Computed values

With scalar-relativistic LDA, we obtain for the isolated neutral Ar–W diatomic system (lowest-lying state found, measured from the free-atom dissociation limit) (remark: not checked against measurements) a pair interaction energy at an interatomic distance of 0.3 Å of 7701.7 eV, a pair interaction energy at an interatomic distance of 0.35 Å of 5144.0 eV, a pair interaction energy at an interatomic distance of 0.4 Å of 3548.4 eV, a pair interaction energy at an interatomic distance of 0.45 Å of 2491.6 eV, a pair interaction energy at an interatomic distance of 0.5 Å of 1785.3 eV and a pair interaction energy at an interatomic distance of 0.6 Å of 983.0 eV.
Calculations on the isolated neutral Cl–Ti diatomic system (lowest-lying state found, measured from the free-atom dissociation limit) with scalar-relativistic ωB97M-V (remark: not checked against measurements) yield a pair interaction energy at an interatomic distance of 1.1 Å of 49.49 eV, a pair interaction energy at an interatomic distance of 1.2 Å of 32.09 eV, a pair interaction energy at an interatomic distance of 1.3 Å of 20.02 eV, a pair interaction energy at an interatomic distance of 1.4 Å of 11.78 eV, a pair interaction energy at an interatomic distance of 1.5 Å of 6.088 eV and a pair interaction energy at an interatomic distance of 1.6 Å of 2.183 eV.